DFT results

r2SCAN+SOC run on RuOsZr8 (P-1, #2) (remark: doubtful: it includes the strain energy of another functional's geometry) finished: mixing energy relative to Zr4Ru and Zr4Os in the I4/m structure = -0.850 meV per atom